| crystal | space group | case | method | remark | result |
|---|---|---|---|---|---|
| rhombohedral ZnPbSe2 | R-3m | - | PBEsol | - | length of lattice vector a 3.986 Å; length of lattice vector c 20.02 Å; ρ 7.786 g/cc; mean NN distance 2.767 Å |
| YAlBN3 | P3m1 | - | PBEsol | without LO-TO splitting | ω_max(Γ) 1045 1/cm |
| CsKCrF6 | F-43m | on the lattice of CsKMoF6 | PW91 | - | calculated energy gap 0.0 eV |
| hexagonal potassium lanthanum tetrafluoride (KLaF4) | P-6m2 | fixed AgLaF4 cell | PBEsol | - | mean NN distance 2.364 Å; K-site bond length averaged over the 3 nearest neighbours 2.352 Å |